r²SCAN+rVV10 predicts that the reaction Si-N + NH3 → Si-NH2 + H-N of one molecule with one Si-N bond in amorphous Hf₂Si₂O₅N₂ network (at one 1.7 Å bond picked as typical, with the attacked Si bonded to 2 O and 2 N, and the leaving N to 3 Si at angles of 122° and 123° to the bond, at the transition state) (remark: a learned potential made the glass; the attacked bond doesn't fully break; a higher saddle may lie on the way) has a distance from the attacked Si to the leaving N of 1.83 Å, a distance from the attacked Si to the molecule's N of 1.88 Å, a distance from the molecule's N to the transferred H of 1.64 Å and a distance from the leaving N to the transferred H of 1.12 Å. DFT (r2SCAN) predicts that polar orthorhombic (Pca21) ZrO2 with Gd on 3.12% of the cation sites and Ta on 3.12% of the cation sites (stress-free, one quasi-random Zr30GdTaO64 cell, lowest unconstrained path found for polarization reversal in 32 formula units) (remark: not checked against measurements) has a switching barrier of 32.6 meV per formula unit. optB88-vdW//rev-vdW-DF2 gives SiF adlayer on Si-terminated NiSi₂(111) (cell cross-section 1.15 nm^2) (remark: not checked against measurements; the surface itself rearranges) a mean formation energy per adsorbate (11.3 per nm², against HF(g), SiH4(g) and H2(g)) of -1.17 eV. ωB97M-V//ωB97X-D3(BJ) predicts that the gas-phase abstraction pathway from HfF₄ + SiH₃ to HfF₃ + SiH₃F has a Eckart tunneling factor at the highest transition state (100 °C) of 1, a Eckart tunneling factor at the highest transition state (200 °C) of 1, a Eckart tunneling factor at the highest transition state (300 °C) of 1 and a Eckart tunneling factor at the highest transition state (400 °C) of 1. rev-vdW-DF2 gives atomic H coadsorbed with 5.4 preadsorbed C atoms per nm² on Mo(321) (cell cross-section 1.11 nm^2) (remark: the surface itself rearranges; the layer rearranges into a lower form than its reference; the layer has a lower arrangement that the search missed) a net Bader charge on the adsorbate of -0.46 e, a work function change on adsorption of 0.11 eV and a highest harmonic wavenumber of the adsorbate of 1342 cm-1. a collision-limit estimate on r²SCAN-D4//PBE0-D3(BJ) gives the gas-phase reaction Ti(CH2Ph)Cl3 → TiCl3 + CH2Ph (remark: not checked against measurements) a log10 of an upper bound on the high-pressure rate constant in s⁻¹ (200 °C) of -1.2, a log10 of an upper bound on the high-pressure rate constant in s⁻¹ (300 °C) of 2.4 and a log10 of an upper bound on the high-pressure rate constant in s⁻¹ (400 °C) of 4.9. DFT (PBEsol) gives the band of the antisymmetric deformation of CH3 bonded to Ru and Si (mixed with the antisymmetric deformation of CH3 bonded to Si; the higher in wavenumber of 2 such; 2 modes per cell) at the reacting site before the step Cl* + SiMe3* → SiMe3Cl (earlier: SiMe3Cl dissociates at its bond to Cl) on bare Ru(0001) (1.0 nm² cell) (remark: not checked against measurements) an infrared intensity (per cell, field normal to the surface) of 0.6 km/mol. DFT (r2SCAN) gives interstitial N₂ in a-Ga₂O₃ (N₂ molecule with both N atoms unattached to metals, charge state 0) (remark: a learned potential made the glass) a N-N bond length of 1.094 Å, a highest harmonic wavenumber of the defect's atoms, with the host held of 2388 cm-1 and a mean Bader charge of that N of -0.04 e. RPBE//rev-vdW-DF2 predicts that adsorbed CHCHC on ε-TaN(101̄1) (N termination) (remark: the same calculation in rev-vdW-DF2 missed its lab check) has a formation energy (against CH4(g) and H2(g)) of 3.79 eV. DFT (r2SCAN) gives wurtzite Al₀.₇₅Sc₀.₂₅N alloyed with Ga at 8.33% of the cation sites ((0001) layer biaxially strained by +3%, one quasi-random Al₃₂Sc₁₂Ga₄N₄₈ structure, one polar domain) (remark: the same calculation in r2SCAN+rVV10 missed its lab check) a piezoelectric constant d33,f of a clamped film (along its normal) of 15.70 pm/V. r²SCAN+rVV10 gives bis(ethylcyclopentadienyl)ruthenium adsorbed on a full inhibitor layer of dichlorodimethylsilane (bound by SiMe2Cl2 + H* → SiC2H6Cl* + HCl; 2.8 per nm²) on amorphous SiO2 with 4.1 OH per nm² (1.45 nm² cell) (remark: not checked against measurements; one patch of a glass that a learned potential made; the slab has a lower form) a molecular adsorption energy (negative if bound) of -0.62 eV. r²SCAN+rVV10 predicts that isolated Cr atom on a suspended pristine GaSe monolayer (remark: not checked against measurements; a trap on the path costs more to leave) has a barrier to pass through the sheet from where it lands of 0.66 eV. ωB97M-V//r²SCAN+rVV10 gives the reaction O-H* + Hf(NMe2)4 → O-Hf(NMe2)3* + HNMe2 (first ligand exchange) on monoclinic ZrO₂(001) with a bridging hydroxyl coverage of 7.5 OH/nm² (periodic surface cell, 1.07 nm²) (remark: not checked against measurements; crowded by its periodic images) an adsorption energy before reaction (negative if bound) of -2.57 eV. DFT-LDA gives a rutile cell of 8 TiO₂ formula units with substitution of 1 Al for Ti and 1 F for O (film orientation: (001), biaxial strain: -2%, space group: Cm, configuration: lowest in energy found, axes: ideal rutile with a ≤ b, conditions: single domain, 0 K, fixed strain) (remark: the same calculation in r2SCAN+rVV10 missed its lab check; r2SCAN+rVV10 missed a lab check of how strain shifts anatase's soft mode; undoped rutile TiO2 comes out much too soft) a polarization induced by 1 MV/cm (normal to the film, in the softer sense) of 8.37 μC/cm² and an energy density stored at 1 MV/cm (normal to the film, in the softer sense) of 4.16 J/cm³. DFT (r2SCAN) predicts that a Zn atom (bonded to 5 O; to 4 O without the defect; 3.49 Å from the defect) at an O vacancy holding one H (charge -1; as H on metal; the missing O was bonded to 1 In and 2 Ga; nearest metals Ga at 1.7 Å, Ga at 1.8 Å, In at 2.5 Å, Ga at 3.4 Å and Zn at 3.4 Å) in amorphous InGaZnO₄ quenched at 270 K/ps (remark: not checked against measurements; a learned potential made the glass; metals trap two of the electrons, and in HSE06 such forms are almost never as stable as charge +1; includes a lasting rearrangement of the glass; without the cell's charged background, about 0.2 eV higher per unit of positive charge; with the core hole its sign may differ) has an initial-state Zn 1s binding-energy shift (relative to its element's mean in the defect-free film) of 0.33 eV and an initial-state Zn 1s binding-energy shift (relative to the same atom without the defect) of 0.56 eV. harmonic transition-state theory on RPBE//rev-vdW-DF2 gives the reaction iPr-amd* → CH3CH(CH3)NC(CH2)NCH(CH3)CH3* + H* on Si-terminated CoSi2(111) (iPr-amd: N,N'-diisopropylacetamidinate) a log10 of the forward rate constant in s⁻¹ (200 °C) of 5.3, a log10 of the forward rate constant in s⁻¹ (300 °C) of 6.7, a log10 of the forward rate constant in s⁻¹ (400 °C) of 7.6 and a log10 of the backward rate constant in s⁻¹ (300 °C, per site at unit coverages) of 8.2.